crystal  space group  system  method  remark  result
TiAlN2  I41/amd, #141  He diffusing interstitially  r2SCAN+rVV10 on rescaled r2SCAN geometries  not checked against measurements  Em (3D diffusion, without ZPE) 0.38 eV; Em for 3D diffusion (incl. r2SCAN ZPE) 0.35 eV
amorphous In-Ga-Zn oxide (In:Ga:Zn = 1:4:1)  -  O atom (bonded to 2 Ga and 2 Zn; 3.67 Å from the defect) at an O vacancy (charge 0; the missing O was bonded to 3 Ga and 1 Zn; nearest metals Ga at 1.4 Å, Ga at 1.8 Å, Ga at 2.4 Å, Zn at 2.5 Å and Ga at 3.7 Å)  r2SCAN  such values missed their lab check; a learned potential made the glass  oxygen-17 quadrupolar coupling C_Q -2.25 MHz; η (EFG) 0.34
F-doped Zn2SnO4 (P4122) with 1.56% of the O sites substituted (7.7×10²⁰ cm⁻³)  -  neutral periodic dopants (3 Zn, 1 Sn neighbours), undoped r2SCAN lattice, 1 site symmetry, no spin-orbit  TASK on r2SCAN geometries  not checked against measurements; another form is close in energy, and other methods may prefer it  height of the Fermi level above the conduction band bottom in the undoped crystal with the same free-electron density and a uniform neutralising background 0.893 eV
Zn at the Mo(110)/TiN(111) coincidence interface with Ti-terminated TiN  -  on the most strongly compressed Mo site, 0.98 nm²/solute, 14:13 matched surface cells, rotated 0.8°, TiN strained by 0.2%/-2.7%  r2SCAN  not checked against measurements; an idealized interface, with no sites tried inside the TiN  segregation energy from substitutional solution in bulk molybdenum (negative when the solute is bound) 0.22 eV
a single Zr adatom at a close-packed step of Pt(100)  -  -  transition-state theory on r2SCAN+rVV10  this method missed its lab check on barriers; the adatom is metastable, as it's lower once it enters or rearranges the surface; the program warned about an electronic state; the prefactor is assumed, and may be tenfold off  Γex per path for step descent at 25 °C 36000 s⁻¹; Γex per path for step descent at 100 °C 1.4e+06 s⁻¹; Γex per path for step descent at 250 °C 9.2e+07 s⁻¹; Γex per path for step descent at 400 °C 9.3e+08 s⁻¹
the third transition state in the aqueous cleavage of the Zr-N bond of ZrF3-NH2 (a cluster model of the oxidised surface of a nitride of Zr) by HF2⁻  -  3 further explicit waters, etchant at 1 mol/L, a path on which the metal first binds the new group; at this point: Zr-N breaks  ωB97M-V/SMD//B3LYP-D4  -  Wiberg bond order between the central Zr and the leaving N 0.12; central Zr atomic charge (IAO) 1.87 e; IAO charge q(N) of the leaving atom -0.84 e
amorphous ternary oxide containing gallium and zinc in a mole ratio of 1 to 1  -  Zn atom (neighbours O at 1.93, 1.93 and 2.06 Å; H at 1.74 Å; nearest metal Zn at 2.76 Å; 1.74 Å from the defect) at interstitial H (charge -1; as H on metal; nearest metals Zn at 1.7 Å, Zn at 1.8 Å, Zn at 2.3 Å, Zn at 2.4 Å and Zn at 2.7 Å)  r2SCAN  such values missed their lab check; a learned potential made the glass; usually not the lowest form at this charge; includes a lasting rearrangement of the glass  ⁶⁷Zn quadrupole coupling constant (C_Q) -25.4 MHz; η (EFG) 0.42
low-cristobalite SiO2(101) with 4.9 single silanol groups per square nanometre  -  reaction O-SiMe2Cl* + O3 → O-SiMeCl(OOOMe)* (oxidant's insertion; following O-H* + SiMe2Cl2 → O-SiMe2Cl* + HCl; the grafted Si is bonded to one O of the surface), 1.63 nm² simulation cell  RPBE//r2SCAN+rVV10  not checked against measurements; one determinant describes ozone poorly  activation barrier from the adsorbed state 1.36 eV; ΔETS with reactants at infinite separation as reference 1.44 eV; Ea,rev 3.33 eV; maximum uphill energy along the reaction pathway, from any state to any later one 1.44 eV
the reaction Sc(Me-amd)Cp2* → Sc(CH3NC(CH3)NCH2)Cp2* + H* on Al/Sc-terminated Al3Sc(111) precovered with 10.3 Sc per nm²  -  2.03 nm² cell, Me-amd: N,N'-dimethylacetamidinate  r2SCAN+rVV10//rev-vdW-DF2  the same calculation in rev-vdW-DF2 missed its lab check on clean surfaces' barriers; may include the slab's own magnetism; the program warned about an electronic state; an adsorbate's ring lies on the surface, and has nearly left its metal; an adsorbed state may be short-lived; it may split as it lands; further bonds break past the saddle  activation energy from the adsorbed reactant 0.01 eV
amorphous In-Ga-Zn-O (In:Ga:Zn = 2:1:3)  -  O atom (bonded to 4 Zn at 1.93 to 2.04 Å), melt-quench model no. 7, without defects  HSE06 on r2SCAN geometries  such values missed their lab check; a learned potential made the glass  oxygen-17 quadrupolar coupling C_Q -2.58 MHz
wurtzite AlN  P63mc  interstitial N next to interstitial N, charge +1, C1 symmetry, local vibrational mode: the 3rd highest of 3, shared by the defect's N and N  PBEsol at r2SCAN's lattice  -  harmonic frequency ω 1114 1/cm
Pca2₁ Hf0.5Zr0.5O2 with 6.25% K on cation sites, compensated by vacancies on 4.69% of O sites  -  unstressed, disorder represented by a single Hf15Zr15K2O61 quasirandom cell  r2SCAN  not checked against measurements; a more distorted form of the stress-free polar phase is lower  mean optical dielectric constant 4.70
NbSi2  P6222, #180  interstitial Zn atom  r2SCAN  not checked against measurements  solution energy of Zn relative to bulk Zn 3.24 eV
hydrogen-covered (100) face of Si0.5Ge0.5 (2×1 phase, one H bound to each dimer atom)  -  band of the antisymmetric deformation of CH3 bonded to C (mixed with the scissor of CH2 bonded to C and N; antisymmetric deformation of CH3 bonded to N; 8 modes per cell) at the reacting site after the step Si-H* + Hf(NEtMe)4 → Si-Hf(NEtMe)3* + HNEtMe, slab model with a cell area of 1.2 nm²  r2SCAN+rVV10  one random arrangement of the alloy; the product may have lower forms  harmonic frequency ω of the band's lowest-frequency mode 1463 1/cm; harmonic wave number of the uppermost mode in the band 1492 1/cm; harmonic vibrational frequency for an electric field normal to the surface 1470 1/cm; ν̃_harm for in-plane polarised light 1479 1/cm
InGaZnO4 in the amorphous state  -  In atom (neighbours O at 2.09, 2.17, 2.25, 2.26 and 2.50 Å; nearest metal Zn at 3.22 Å; 2.15 Å from the defect) with the most spin in its sphere at an O vacancy with one H 4.1 Å away (charge 0; as H on metal; the missing O was bonded to 2 In, 1 Ga and 1 Zn; the metals nearest to the vacant site are In at 1.9 Å, In at 2.1 Å, Zn at 2.2 Å, Ga at 3.3 Å and Ga at 3.4 Å)  r2SCAN  not checked against measurements; a learned potential made the glass; it may ionize in a larger cell; this method's Ga and In couplings were 30 to 70% too small in two measured radicals; the isotropic part lacks core polarization; this form is never the stable one in HSE06  isotropic part of the ¹¹⁵In hyperfine tensor 3571 MHz; A_min(¹¹⁵In) (hyperfine principal value of smallest magnitude) 3493 MHz; ¹¹⁵In A-tensor principal value (middle by absolute value) 3494 MHz; principal ¹¹⁵In hyperfine coupling constant of greatest magnitude 3725 MHz
gaseous S2Cl2  -  name: disulfur dichloride  G0W0@ωB97X-D3(BJ)//ωB97X-D3(BJ)  not checked against measurements  binding energy of occupied level 7 counted down from the HOMO, degenerate levels counted once 20.2 eV; binding energy of occupied level 8 counted down from the HOMO, degenerate levels counted once 24.1 eV; binding energy of occupied level 9 counted down from the HOMO, degenerate levels counted once 26.5 eV; binding energy of occupied level 10 counted down from the HOMO, degenerate levels counted once 27.6 eV